Calculated properties

| Crystal | Case | Method | Remark | σ_ion (total, electron impact, 50 eV) [Å²] | σ_ion (total, electron impact, 70 eV) [Å²] | σ_ion (total, electron impact, 100 eV) [Å²] | σ_ion (total, electron impact, 200 eV) [Å²] | σ_ion (total, electron impact, 500 eV) [Å²] | σ_ion (total, electron impact, 1000 eV) [Å²] |
|---|---|---|---|---|---|---|---|---|---|
| gaseous Ru(CO)(CNMe) | name: carbonyl(methyl isocyanide)ruthenium | binary-encounter-Bethe (BEB) theory on Hartree-Fock orbitals with an ωB97M-V threshold | not checked against measurements; Hartree-Fock's electronic state may differ from DFT's; a ground state's spin is unsure | 15.1 | 16.0 | 15.8 | 12.8 | 7.72 | 4.72 |
| gaseous MoCp(allyl)(CO)2 | name: (allyl)dicarbonyl(cyclopentadienyl)molybdenum | binary-encounter-Bethe (BEB) theory on Hartree-Fock orbitals with an ωB97M-V threshold | not checked against measurements; Hartree-Fock's electronic state may differ from DFT's | 26.1 | 28.0 | 27.6 | 22.3 | 13.3 | 8.11 |
| gaseous BH(NMe2)2 | name: bis(dimethylamino)borane | binary-encounter-Bethe (BEB) theory on Hartree-Fock orbitals with an ωB97M-V threshold | not checked against measurements | 16.3 | 17.5 | 17.1 | 13.6 | 8.01 | 4.86 |
| gaseous ScCl | name: scandium monochloride | binary-encounter-Bethe (BEB) theory on Hartree-Fock orbitals with an ωB97M-V threshold | not checked against measurements; its ionization threshold is unsure; Hartree-Fock's electronic state may differ from DFT's; a ground state's spin is unsure; spin-contaminated | 7.89 | 7.82 | 7.28 | 5.51 | 3.15 | 1.89 |
| gaseous Sn(NMe2)2 | name: bis(dimethylamido)tin | binary-encounter-Bethe (BEB) theory on Hartree-Fock orbitals with an ωB97M-V threshold | not checked against measurements | 19.1 | 20.0 | 19.2 | 15.0 | 8.69 | 5.24 |
| gaseous RhCp(CO)2 | name: dicarbonyl(cyclopentadienyl)rhodium | binary-encounter-Bethe (BEB) theory on Hartree-Fock orbitals with an ωB97M-V threshold | not checked against measurements; Hartree-Fock's electronic state may differ from DFT's | 18.5 | 20.1 | 20.1 | 16.6 | 10.1 | 6.23 |
| gaseous InMe2(OPh) | name: dimethyl(phenoxo)indium | binary-encounter-Bethe (BEB) theory on Hartree-Fock orbitals with an ωB97M-V threshold | not checked against measurements | 22.3 | 23.8 | 23.4 | 18.9 | 11.3 | 6.91 |
| gaseous SbEt | name: ethylantimony | binary-encounter-Bethe (BEB) theory on Hartree-Fock orbitals with an ωB97M-V threshold | not checked against measurements | 10.8 | 10.8 | 10.0 | 7.45 | 4.17 | 2.48 |
| gaseous MoCl(NMe2) | name: chloro(dimethylamido)molybdenum | binary-encounter-Bethe (BEB) theory on Hartree-Fock orbitals with an ωB97M-V threshold | not checked against measurements; Hartree-Fock's electronic state may differ from DFT's | 15.0 | 15.8 | 15.3 | 12.1 | 7.13 | 4.32 |
| gaseous HfCpF | name: (cyclopentadienyl)fluorohafnium | binary-encounter-Bethe (BEB) theory on Hartree-Fock orbitals with an ωB97M-V threshold | not checked against measurements; its ionization threshold is unsure; Hartree-Fock's electronic state may differ from DFT's; spin-contaminated | 15.3 | 16.1 | 15.7 | 12.5 | 7.44 | 4.54 |
| gaseous SnMe2 | name: dimethyltin | binary-encounter-Bethe (BEB) theory on Hartree-Fock orbitals with an ωB97M-V threshold | not checked against measurements | 10.6 | 10.7 | 10.0 | 7.48 | 4.19 | 2.49 |
| gaseous Mo(C2H4)(CO)5 | name: pentacarbonyl(ethylene)molybdenum | binary-encounter-Bethe (BEB) theory on Hartree-Fock orbitals with an ωB97M-V threshold | not checked against measurements; Hartree-Fock's electronic state may differ from DFT's | 20.3 | 22.4 | 22.6 | 19.0 | 11.6 | 7.19 |
| gaseous Ti(OEt)3 | name: triethoxotitanium | binary-encounter-Bethe (BEB) theory on Hartree-Fock orbitals with an ωB97M-V threshold | not checked against measurements; Hartree-Fock's electronic state may differ from DFT's | 21.5 | 23.5 | 23.5 | 19.3 | 11.7 | 7.17 |
| gaseous ZnEt2(NMe3) | name: diethyl(trimethylamine)zinc | binary-encounter-Bethe (BEB) theory on Hartree-Fock orbitals with an ωB97M-V threshold | not checked against measurements | 23.2 | 24.7 | 24.3 | 19.6 | 11.8 | 7.28 |
| gaseous MoCp | name: (cyclopentadienyl)molybdenum | binary-encounter-Bethe (BEB) theory on Hartree-Fock orbitals with an ωB97M-V threshold | not checked against measurements; Hartree-Fock's electronic state may differ from DFT's | 16.0 | 16.5 | 15.9 | 12.4 | 7.25 | 4.39 |
| gaseous MoEtCl | name: chloro(ethyl)molybdenum | binary-encounter-Bethe (BEB) theory on Hartree-Fock orbitals with an ωB97M-V threshold | not checked against measurements; Hartree-Fock's electronic state may differ from DFT's | 13.5 | 14.1 | 13.6 | 10.6 | 6.20 | 3.74 |
| gaseous Mo(iPrCp)H | name: hydrido(isopropylcyclopentadienyl)molybdenum | binary-encounter-Bethe (BEB) theory on Hartree-Fock orbitals with an ωB97M-V threshold | not checked against measurements; Hartree-Fock's electronic state may differ from DFT's; a ground state's spin is unsure | 23.0 | 24.2 | 23.5 | 18.5 | 10.9 | 6.57 |
| gaseous Mo(NtBu)Me2 | name: (tert-butylimido)dimethylmolybdenum | binary-encounter-Bethe (BEB) theory on Hartree-Fock orbitals with an ωB97M-V threshold | not checked against measurements; Hartree-Fock's electronic state may differ from DFT's | 21.8 | 23.2 | 22.6 | 18.0 | 10.6 | 6.40 |
| gaseous Ta(NMe2) | name: (dimethylamido)tantalum | binary-encounter-Bethe (BEB) theory on Hartree-Fock orbitals with an ωB97M-V threshold | not checked against measurements; its ionization threshold is unsure; Hartree-Fock's electronic state may differ from DFT's | 13.8 | 14.1 | 13.4 | 10.3 | 5.96 | 3.59 |
| gaseous SnMe3(NMe2) | name: (dimethylamido)trimethyltin | binary-encounter-Bethe (BEB) theory on Hartree-Fock orbitals with an ωB97M-V threshold | not checked against measurements | 19.8 | 20.8 | 20.0 | 15.6 | 9.03 | 5.43 |
| gaseous Sb(vinyl) | name: vinylantimony | binary-encounter-Bethe (BEB) theory on Hartree-Fock orbitals with an ωB97M-V threshold | not checked against measurements | 9.73 | 9.72 | 9.01 | 6.70 | 3.74 | 2.23 |
| gaseous AlHEt | name: ethylhydridoaluminium | binary-encounter-Bethe (BEB) theory on Hartree-Fock orbitals with an ωB97M-V threshold | not checked against measurements | 9.62 | 9.72 | 9.10 | 6.84 | 3.85 | 2.30 |
| gaseous Mo(OEt) | name: ethoxomolybdenum | binary-encounter-Bethe (BEB) theory on Hartree-Fock orbitals with an ωB97M-V threshold | not checked against measurements; Hartree-Fock's electronic state may differ from DFT's | 11.9 | 12.5 | 12.2 | 9.83 | 5.84 | 3.56 |
| gaseous InH2(NiPr2) | name: (diisopropylamido)dihydridoindium | binary-encounter-Bethe (BEB) theory on Hartree-Fock orbitals with an ωB97M-V threshold | not checked against measurements | 21.5 | 22.9 | 22.4 | 18.0 | 10.7 | 6.52 |